First-principles data

compound	case	theory	remark	most stable defect charge state with the Fermi energy at the amorphous In₂O₃ valence-band edge [e]	stable charge state at the CBM of amorphous In₂O₃ [e]
O interstitial near the amorphous HfO₂/amorphous In₂O₃ interface	0.0 Å inside amorphous HfO₂ from interface 1, 1×Hf + 2×O bonding in charge state +2, 2×Hf + 1×In in charge state -2	HSE06	one site in one model; shallow levels aren't counted	2	-2